Calculated properties

## aqueous conversion of [Hf(C3H2O4)(OH)(H2O)5]⁺ (square antiprismatic, singlet, ligand bound by 2 carboxyl O) to [Hf(C3H2O4)(OH)(H2O)4]⁺ (pentagonal bipyramidal, singlet, ligand bound by 2 carboxyl O), balanced by liquid water; ligand, in any protonation state: malonate
PBE0-D3(BJ)/SMD//B3LYP-D4 with no outer waters results
remark: not checked against measurements
standard ΔG at 25 °C: -22.1 kJ mol⁻¹

## aqueous conversion of [TaOF2(OH)2(H2O)]⁻ (distorted octahedral, singlet) to [TaOF2(OH)2]⁻ (square pyramidal, singlet), water gained or lost referenced to the liquid
ωB97M-V/SMD//B3LYP-D4 with no outer waters results
remark: not checked against measurements
standard ΔG at 25 °C: 8.5 kJ mol⁻¹

## the aqueous conversion of [Hf(HPO4)(H2PO4)(OH)3(H2O)]²⁻ (distorted octahedral, singlet, ligand bound by 2 phosphoryl O, protonated at phosphoryl O ×3) to [Hf(H2PO4)2(OH)4]²⁻ (octahedral, singlet, ligand bound by 2 phosphoryl O, protonated at phosphoryl O ×4), balanced by liquid water; ligand, in any protonation state: phosphate
LC-ωPBE-D3(BJ)/SMD//B3LYP-D4 with no outer waters results
remark: not checked against measurements
standard ΔG at 25 °C: 8.5 kJ mol⁻¹

## aqueous conversion of [TiCl2(OH)2(H2O)2]⁻ (distorted octahedral, doublet) to [TiCl2(OH)2(H2O)]⁻ (trigonal bipyramidal, doublet), water gained or lost referenced to the liquid
r2SCAN-D4/SMD//B3LYP-D4 with no outer waters results
remark: not checked against measurements
standard ΔG at 25 °C: -1.6 kJ mol⁻¹

## the aqueous conversion of [Hf(C7H4O3)(OH)2(H2O)3] (distorted capped trigonal prismatic, singlet, ligand bound by 1 carboxyl O and 1 phenolic O) to [Hf(C7H4O3)(OH)2(H2O)2] (octahedral, singlet, ligand bound by 1 carboxyl O and 1 phenolic O), balanced by liquid water; ligand, in any protonation state: salicylate
ωB97M-V/SMD//B3LYP-D4 with no outer waters results
remark: not checked against measurements
standard ΔG at 25 °C: -14.4 kJ mol⁻¹

## aqueous conversion of [Sn(C3H4N2)2(H2O)3]²⁺ (square pyramidal, singlet, ligand bound by 2 ring N, protonated at ring N ×2) to [Sn(C3H4N2)2(H2O)2]²⁺ (seesaw, singlet, ligand bound by 2 ring N, protonated at ring N ×2), balanced by liquid water; ligand, in any protonation state: pyrazole
ωB97M-V/SMD//B3LYP-D4 with 12 explicit outer waters and a learned potential's vibrations results
remark: not checked against measurements; unsure by about 10 kJ/mol; a structure keeps a stray imaginary mode
standard ΔG at 25 °C: 14.0 kJ mol⁻¹

## aqueous conversion of [Ca(C2O4)(OH)(H2O)6]⁻ (distorted dodecahedral, singlet, ligand bound by 1 carboxyl O) to [Ca(C2O4)(OH)(H2O)5]⁻ (capped trigonal prismatic, singlet, ligand bound by 1 carboxyl O), balanced by liquid water; ligand, in any protonation state: oxalate
ωB97M-V/SMD//B3LYP-D4 with no outer waters results
remark: not checked against measurements
standard ΔG at 25 °C: -2.4 kJ mol⁻¹

## aqueous conversion of [Pd(SO4)2(H2O)2]²⁻ (square planar, singlet, ligand bound by 2 sulfuryl O) to [Pd(SO4)2(H2O)]²⁻ (square planar, singlet, ligand bound by 3 sulfuryl O), balanced by liquid water; ligand, in any protonation state: sulfate
LC-ωPBE-D3(BJ)/SMD//B3LYP-D4 with no outer waters results
remark: not checked against measurements
standard ΔG at 25 °C: -2.8 kJ mol⁻¹